First-principles data

PBE0 run on HfO2 in Pca21, Sr on Hf's site next to a vacancy of O (remark: the host may rearrange around Sr_Hf–v_O(+2)) finished: binding energy (positive if they attract) (Sr_Hf(0) + v_O(+2) → Sr_Hf–v_O(+2)) = 0.93 eV